Relaxed structures from a DFT study of SiCl3CH3 adsorbed on Si/Ti-terminated C54-TiSi2(131) (axes a < b < c)

They can include metastable forms and reference structures, such as a clean host or a free molecule. Learned potentials proposed many of the starting structures, and made any amorphous part.

A slab (CCl3H3Si49Ti24), relaxed in rev-vdW-DF2 with the first 36 atoms held:
80
Lattice="11.2998 0 0 -0.3276 9.7828 0 0 0 25" pbc="T T F"
Ti 2.534 0.134 6.02
Si -0.004 1.211 6
Si 8.731 2.317 6.04
Ti 6.192 3.394 6.02
Si 3.653 4.472 6
Si 1.088 5.578 6.04
Ti 9.849 6.655 6.02
Si 7.311 7.733 6
Si 4.746 8.839 6.04
Si 6.667 0.95 6.575
Si 4.103 2.057 6.615
Ti 1.564 3.134 6.596
Si 10.325 4.211 6.575
Si 7.76 5.317 6.615
Ti 5.221 6.395 6.596
Si 2.682 7.472 6.575
Si 0.117 8.578 6.615
Ti 8.879 9.656 6.596
Si 4.083 0.167 8.302
Si 1.518 1.274 8.342
Ti 10.279 2.351 8.322
Si 7.74 3.428 8.302
Si 5.175 4.535 8.342
Ti 2.636 5.612 8.322
Si 0.098 6.689 8.302
Si 8.832 7.796 8.342
Ti 6.294 8.873 8.322
Si 8.189 1.013 8.918
Ti 5.651 2.09 8.898
Si 3.112 3.168 8.878
Si 0.547 4.274 8.918
Ti 9.308 5.351 8.898
Si 6.769 6.428 8.878
Si 4.204 7.535 8.918
Ti 1.666 8.612 8.898
Si 10.427 9.69 8.878
Si 0.513 2.388 10.628
Si 4.171 5.653 10.625
Si 7.837 8.909 10.623
Si 5.61 0.248 10.67
Ti 3.047 1.326 10.672
Si 9.256 3.524 10.687
Ti 6.702 4.594 10.679
Si 1.615 6.787 10.69
Ti 10.361 7.853 10.693
Ti 9.731 1.041 11.208
Si 7.226 2.155 11.193
Ti 2.083 4.305 11.193
Si 10.885 5.407 11.178
Ti 5.756 7.554 11.194
Si 3.245 8.67 11.191
Si 0.958 0.003 11.298
Si 4.613 3.258 11.28
Si 8.27 6.516 11.279
Si 4.689 1.269 12.839
Ti 7.139 0.272 12.879
Ti 10.786 3.548 12.894
Si 8.32 4.536 12.931
Ti 3.151 6.806 12.895
Si 0.709 7.824 12.939
Si 1.976 2.471 12.955
Si 5.637 5.733 12.976
Si 9.296 8.995 12.979
Si 3.608 4.317 13.427
Ti 9.871 6.522 13.441
Ti 2.579 0.029 13.5
Si 11.251 1.062 13.498
Si 8.741 2.106 13.514
Ti 6.175 3.246 13.505
Si 1.105 5.377 13.513
Si 7.286 7.57 13.491
Si 4.803 8.591 13.501
H 2.223 3.601 15.87
Cl 3.16 0.355 16.101
Cl 5.75 2.624 16.125
C 2.625 3.48 16.887
Si 3.88 2.139 16.952
H 3.077 4.432 17.203
H 1.808 3.215 17.575
Cl 4.341 1.615 18.877

A slab (CCl3H3Si49Ti24), relaxed in rev-vdW-DF2 with the first 36 atoms held:
80
Lattice="11.2998 0 0 -0.3276 9.7828 0 0 0 25" pbc="T T F"
Ti 2.534 0.134 6.02
Si -0.004 1.211 6
Si 8.731 2.317 6.04
Ti 6.192 3.394 6.02
Si 3.653 4.472 6
Si 1.088 5.578 6.04
Ti 9.849 6.655 6.02
Si 7.311 7.733 6
Si 4.746 8.839 6.04
Si 6.667 0.95 6.575
Si 4.103 2.057 6.615
Ti 1.564 3.134 6.596
Si 10.325 4.211 6.575
Si 7.76 5.317 6.615
Ti 5.221 6.395 6.596
Si 2.682 7.472 6.575
Si 0.117 8.578 6.615
Ti 8.879 9.656 6.596
Si 4.083 0.167 8.302
Si 1.518 1.274 8.342
Ti 10.279 2.351 8.322
Si 7.74 3.428 8.302
Si 5.175 4.535 8.342
Ti 2.636 5.612 8.322
Si 0.098 6.689 8.302
Si 8.832 7.796 8.342
Ti 6.294 8.873 8.322
Si 8.189 1.013 8.918
Ti 5.651 2.09 8.898
Si 3.112 3.168 8.878
Si 0.547 4.274 8.918
Ti 9.308 5.351 8.898
Si 6.769 6.428 8.878
Si 4.204 7.535 8.918
Ti 1.666 8.612 8.898
Si 10.427 9.69 8.878
Si 0.513 2.388 10.628
Si 4.171 5.653 10.625
Si 7.837 8.909 10.623
Si 5.609 0.248 10.67
Ti 3.047 1.327 10.672
Si 9.256 3.524 10.687
Ti 6.702 4.594 10.679
Si 1.616 6.787 10.69
Ti 10.361 7.853 10.693
Ti 9.731 1.041 11.207
Si 7.226 2.155 11.193
Ti 2.083 4.306 11.193
Si 10.885 5.407 11.178
Ti 5.756 7.555 11.195
Si 3.245 8.67 11.192
Si 0.958 0.003 11.298
Si 4.613 3.258 11.279
Si 8.269 6.516 11.279
Si 4.689 1.269 12.839
Ti 7.138 0.272 12.879
Ti 10.785 3.548 12.894
Si 8.32 4.536 12.931
Ti 3.151 6.807 12.896
Si 0.709 7.825 12.938
Si 1.975 2.471 12.955
Si 5.637 5.733 12.976
Si 9.295 8.995 12.979
Si 3.608 4.317 13.426
Ti 9.872 6.522 13.44
Ti 2.579 0.03 13.501
Si 11.251 1.062 13.498
Si 8.741 2.106 13.514
Ti 6.175 3.247 13.505
Si 1.105 5.377 13.513
Si 7.286 7.57 13.491
Si 4.802 8.592 13.502
H 2.234 3.623 15.871
Cl 3.159 0.37 16.104
Cl 5.758 2.627 16.123
C 2.64 3.501 16.886
Si 3.886 2.152 16.952
H 3.1 4.45 17.198
H 1.823 3.244 17.579
Cl 4.344 1.63 18.878

A slab (CCl3H3Si49Ti24), relaxed in rev-vdW-DF2 with the first 36 atoms held:
80
Lattice="11.2998 0 0 -0.3276 9.7828 0 0 0 25" pbc="T T F"
Ti 2.534 0.134 6.02
Si -0.004 1.211 6
Si 8.731 2.317 6.04
Ti 6.192 3.394 6.02
Si 3.653 4.472 6
Si 1.088 5.578 6.04
Ti 9.849 6.655 6.02
Si 7.311 7.733 6
Si 4.746 8.839 6.04
Si 6.667 0.95 6.575
Si 4.103 2.057 6.615
Ti 1.564 3.134 6.596
Si 10.325 4.211 6.575
Si 7.76 5.317 6.615
Ti 5.221 6.395 6.596
Si 2.682 7.472 6.575
Si 0.117 8.578 6.615
Ti 8.879 9.656 6.596
Si 4.083 0.167 8.302
Si 1.518 1.274 8.342
Ti 10.279 2.351 8.322
Si 7.74 3.428 8.302
Si 5.175 4.535 8.342
Ti 2.636 5.612 8.322
Si 0.098 6.689 8.302
Si 8.832 7.796 8.342
Ti 6.294 8.873 8.322
Si 8.189 1.013 8.918
Ti 5.651 2.09 8.898
Si 3.112 3.168 8.878
Si 0.547 4.274 8.918
Ti 9.308 5.351 8.898
Si 6.769 6.428 8.878
Si 4.204 7.535 8.918
Ti 1.666 8.612 8.898
Si 10.427 9.69 8.878
Si 0.515 2.391 10.625
Si 4.172 5.654 10.626
Si 7.832 8.914 10.628
Si 5.604 0.261 10.681
Ti 3.045 1.329 10.684
Si 9.261 3.524 10.687
Ti 6.702 4.593 10.69
Si 1.617 6.78 10.683
Ti 10.362 7.853 10.68
Ti 9.732 1.044 11.21
Si 7.233 2.149 11.177
Ti 2.094 4.299 11.194
Si 10.886 5.41 11.192
Ti 5.744 7.565 11.195
Si 3.245 8.668 11.179
Si 0.949 0.003 11.287
Si 4.606 3.264 11.278
Si 8.273 6.523 11.286
Ti 7.132 0.289 12.893
Si 4.683 1.283 12.904
Ti 10.792 3.542 12.897
Si 8.345 4.561 12.929
Ti 3.146 6.806 12.891
Si 0.698 7.804 12.899
Si 1.967 2.474 12.966
Si 5.628 5.739 12.973
Si 9.294 8.991 12.961
Ti 2.556 0.003 13.445
Ti 6.21 3.268 13.432
Si -0.031 1.05 13.503
Si 8.738 2.118 13.51
Si 3.619 4.312 13.488
Si 1.129 5.345 13.5
Ti 9.872 6.538 13.497
Si 7.247 7.583 13.465
Si 4.765 8.626 13.52
H 7.288 5.076 15.777
Cl 10.014 7.01 16.052
Cl 10.31 3.748 16.795
C 7.43 5.225 16.861
Si 9.227 5.422 17.216
H 6.878 6.129 17.158
H 7.037 4.358 17.412
Cl 9.577 6.003 19.148

A slab (CCl3H3Si49Ti24), relaxed in rev-vdW-DF2 with the first 36 atoms held:
80
Lattice="11.2998 0 0 -0.3276 9.7828 0 0 0 25" pbc="T T F"
Ti 2.534 0.134 6.02
Si -0.004 1.211 6
Si 8.731 2.317 6.04
Ti 6.192 3.394 6.02
Si 3.653 4.472 6
Si 1.088 5.578 6.04
Ti 9.849 6.655 6.02
Si 7.311 7.733 6
Si 4.746 8.839 6.04
Si 6.667 0.95 6.575
Si 4.103 2.057 6.615
Ti 1.564 3.134 6.596
Si 10.325 4.211 6.575
Si 7.76 5.317 6.615
Ti 5.221 6.395 6.596
Si 2.682 7.472 6.575
Si 0.117 8.578 6.615
Ti 8.879 9.656 6.596
Si 4.083 0.167 8.302
Si 1.518 1.274 8.342
Ti 10.279 2.351 8.322
Si 7.74 3.428 8.302
Si 5.175 4.535 8.342
Ti 2.636 5.612 8.322
Si 0.098 6.689 8.302
Si 8.832 7.796 8.342
Ti 6.294 8.873 8.322
Si 8.189 1.013 8.918
Ti 5.651 2.09 8.898
Si 3.112 3.168 8.878
Si 0.547 4.274 8.918
Ti 9.308 5.351 8.898
Si 6.769 6.428 8.878
Si 4.204 7.535 8.918
Ti 1.666 8.612 8.898
Si 10.427 9.69 8.878
Si 0.514 2.393 10.628
Si 4.179 5.645 10.621
Si 7.827 8.909 10.625
Si 5.598 0.262 10.686
Ti 3.044 1.334 10.685
Si 9.258 3.526 10.688
Ti 6.706 4.591 10.691
Si 1.621 6.772 10.672
Ti 10.363 7.852 10.672
Ti 9.724 1.047 11.174
Si 7.23 2.145 11.177
Ti 2.095 4.293 11.208
Si 10.883 5.412 11.189
Ti 5.749 7.56 11.211
Si 3.242 8.675 11.19
Si 0.956 0 11.276
Si 4.612 3.256 11.286
Si 8.274 6.526 11.305
Ti 7.124 0.283 12.892
Si 4.669 1.272 12.926
Ti 10.791 3.544 12.892
Si 8.353 4.559 12.929
Ti 3.153 6.791 12.872
Si 0.708 7.806 12.859
Si 9.28 9.005 12.941
Si 1.977 2.459 12.987
Si 5.635 5.73 12.979
Si 11.209 1.055 13.437
Ti 6.22 3.258 13.443
Si 8.76 2.097 13.518
Si 3.634 4.31 13.498
Si 1.114 5.357 13.48
Ti 9.896 6.554 13.505
Si 7.279 7.577 13.509
Si 4.759 8.614 13.514
Ti 2.205 9.766 13.499
H 2.333 6.321 15.902
Cl 10.268 7.461 16.071
Cl 1.629 9.684 16.118
C 2.021 6.557 16.932
Si 0.809 7.937 16.957
H 1.566 5.659 17.374
H 2.904 6.852 17.52
Cl 0.307 8.502 18.858

A slab (CCl3H3Si49Ti24), relaxed in rev-vdW-DF2 with the first 36 atoms held:
80
Lattice="11.2998 0 0 -0.3276 9.7828 0 0 0 25" pbc="T T F"
Ti 2.534 0.134 6.02
Si -0.004 1.211 6
Si 8.731 2.317 6.04
Ti 6.192 3.394 6.02
Si 3.653 4.472 6
Si 1.088 5.578 6.04
Ti 9.849 6.655 6.02
Si 7.311 7.733 6
Si 4.746 8.839 6.04
Si 6.667 0.95 6.575
Si 4.103 2.057 6.615
Ti 1.564 3.134 6.596
Si 10.325 4.211 6.575
Si 7.76 5.317 6.615
Ti 5.221 6.395 6.596
Si 2.682 7.472 6.575
Si 0.117 8.578 6.615
Ti 8.879 9.656 6.596
Si 4.083 0.167 8.302
Si 1.518 1.274 8.342
Ti 10.279 2.351 8.322
Si 7.74 3.428 8.302
Si 5.175 4.535 8.342
Ti 2.636 5.612 8.322
Si 0.098 6.689 8.302
Si 8.832 7.796 8.342
Ti 6.294 8.873 8.322
Si 8.189 1.013 8.918
Ti 5.651 2.09 8.898
Si 3.112 3.168 8.878
Si 0.547 4.274 8.918
Ti 9.308 5.351 8.898
Si 6.769 6.428 8.878
Si 4.204 7.535 8.918
Ti 1.666 8.612 8.898
Si 10.427 9.69 8.878
Si 0.512 2.387 10.625
Si 4.171 5.654 10.628
Si 7.837 8.906 10.621
Si 5.606 0.25 10.672
Ti 3.048 1.33 10.672
Si 9.255 3.523 10.686
Ti 6.701 4.595 10.685
Si 1.615 6.787 10.688
Ti 10.363 7.852 10.691
Ti 9.734 1.039 11.211
Si 7.227 2.153 11.19
Ti 2.081 4.308 11.174
Si 10.887 5.405 11.177
Ti 5.753 7.553 11.208
Si 3.24 8.673 11.189
Si 0.959 0.004 11.305
Si 4.613 3.261 11.276
Si 8.27 6.517 11.286
Ti 7.138 0.269 12.871
Si 4.693 1.284 12.86
Si 1.965 2.483 12.942
Ti 10.782 3.544 12.892
Si 8.327 4.533 12.926
Ti 3.149 6.804 12.892
Si 0.711 7.82 12.928
Si 5.634 5.72 12.987
Si 9.292 8.991 12.979
Si 3.567 4.315 13.437
Ti 9.877 6.519 13.443
Ti 2.582 0.032 13.505
Si -0.036 1.055 13.509
Si 8.744 2.092 13.514
Ti 6.19 3.244 13.499
Si 1.117 5.357 13.518
Si 7.292 7.571 13.498
Si 4.772 8.617 13.479
H 6.015 9.593 15.894
Cl 2.961 0.931 16.074
Cl 5.615 3.162 16.118
C 6.021 0.034 16.923
Si 4.805 1.409 16.955
H 5.239 8.911 17.351
H 6.898 0.326 17.521
Cl 4.308 1.965 18.861
